Simulation summary

[r²SCAN+D3(BJ)] 1T-platinum diselenide: computed energy band gap = 0.0 eV; vs experimental value: PtSe2 (1T, P-3m1): band gap = 0.62 eV (film, bilayer, scanning tunneling spectroscopy)